DFT results

Si-doped t-Hf0.75Zr0.25O2 (P42/nmc, 3.12% Si on cation sites), zero stress, one Hf23Zr8SiO64 special quasirandom structure (SQS) by LDA (remark: the same calculation in r2SCAN+rVV10 missed its lab check; functionals disagree widely) -> mean static permittivity (at fixed strain) 41.9, lowest principal static permittivity (at fixed strain) 21.1, middle principal static permittivity (at fixed strain) 51.4, highest principal static permittivity (at fixed strain) 53.2
La2Si2O7 in the amorphous state, one Ne atom, at the bottleneck in one periodic cell, closest contact 2.37 Å between Ne of the gas and O of the glass, opening centred 1.87 Å from the nearest atom of the undisturbed structure by transition-state theory on r2SCAN+rVV10 (remark: not checked against measurements; a learned potential made the glass; bonds of the glass change; the gas only turns or shifts at the saddle; the top is approximate, as no saddle converged; uncertain by an order of magnitude or more; a real film may be far more permeable) -> log10 of the permeability in mol/(m s Pa) (that cell's, dilute gas, 25 °C) -37.5, log10 of the permeability in mol/(m s Pa) (that cell's, dilute gas, 200 °C) -28.8, log10 of the permeability in mol/(m s Pa) (that cell's, dilute gas, 400 °C) -24.4, log10 of the permeability in mol/(m s Pa) (that cell's, dilute gas, 900 °C) -19.9
tetragonal perovskite O3PbTi, Re_{Pb} defect by HSE06 (remark: spin-orbit coupling matters here, and is left out; less sure for a partly filled d or f shell; the host's gap is unsure) -> transition level above valence band (+4/+2) 1.67 eV, transition level below conduction band (+4/+2) 1.44 eV, transition level above valence band (0/-1) 2.21 eV, transition level below conduction band (0/-1) 0.91 eV
amorphous In-Ga oxide (In:Ga = 1:2), Ga atom (neighbours O at 1.79, 1.83, 1.86 and 1.90 Å; nearest metal Ga at 2.92 Å; 2.4 Å from the defect) at interstitial H (charge +1; as a hydroxyl; nearest metals Ga at 2.4 Å, Ga at 2.4 Å, Ga at 3.0 Å, Ga at 3.1 Å and In at 3.4 Å) by r2SCAN ΔSCF (remark: not checked against measurements; a learned potential made the glass; without the cell's charged background, about 0.2 eV higher per unit of positive charge) -> core-level Ga 2p binding-energy shift (relative to its element's mean in the defect-free film) 0.58 eV